According to r2SCAN+rVV10, Ba2RhCuN [P4/mmm, #123] has a real permittivity ε′ at 633 nm of 1.8 and an optical dielectric constant (imaginary part, 633 nm) of 13.
At the r2SCAN+rVV10 level, Ba4PAt3 [Cmmm, #65] shows a N_5d(EF) of Ba in states/(eV·Ba atom) of 0.84, a N_3p(EF) of P in states/(eV·P atom) of 0.042 and a N_6p(EF) of At in states/(eV·At atom) of 0.038.
At the r²SCAN level, HfCoIr [Imma, #74] shows a reflectivity at 450 nm of 60 %, a reflectivity at 550 nm of 60 %, a reflectivity at 633 nm of 61 % and a reflectivity at 650 nm of 61 %.
At the r²SCAN level, V4AuGeN2 [P-6m2, #187] shows a density of states at the Fermi energy of 0.46 per eV per atom.
According to r2SCAN+U, LiY5Mo2O12 [Cm, #8] has a minimum Li–O interatomic distance of 1.84 Å, a minimum Mo–O interatomic distance of 1.97 Å and a minimum Y–O interatomic distance of 2.20 Å.
According to HSE, RbHoSiSe4 [P21/m] (remark: 4f levels left out) has a calculated electronic band gap of 2.8 eV.
According to r²SCAN, La2Pd3InGa4 [P-4m2, #115] has a lanthanum 5d occupation number per atom of 2.0, a normalized first moment of the occupied La 5d projected density of states about EF of -2.25 eV, a lanthanum 4f occupation number per atom of 0.2, a normalized first moment of the occupied La 4f projected density of states about EF of -1.64 eV, a palladium 4d occupation number per atom of 9.2 and a normalized first moment of the occupied Pd 4d projected density of states about EF of -3.31 eV.
According to r²SCAN, Ir2GeSi [Pmn21] has an average interband dielectric loss factor ε″ over the 800–2500 nm band of 10.
According to r²SCAN, Sc2NiIr [P4/mmm, #123] has a σ_abs/V for a small spherical nanoparticle in water at λ = 400–700 nm of 21 μm²/μm³ and a σ_abs/V for a small spherical nanoparticle in water at λ = 700–1350 nm of 5.7 μm²/μm³.
According to r²SCAN, TlV2O4(IO3)3 [Ima2, #46] has a me* along a of 2.9 m₀, an effective electron mass in the b direction of 5.7 m₀ and an electron effective mass along [001] of 9.2 m₀.
According to r²SCAN, Sc4IrAl [F-43m, #216] has an average Bader charge of Sc of 1.24 e, an average Bader charge of Ir of -3.08 e and an average Bader charge of Al of -1.75 e.
According to r2SCAN+rVV10, Ca2RhBi2 [C2/m, #12] has a C44 of 17.9 GPa, a C55 of 25.6 GPa, a C66 of 24.3 GPa, a C15 of 5.8 GPa, a C25 of 5.0 GPa and a C35 of 8.5 GPa.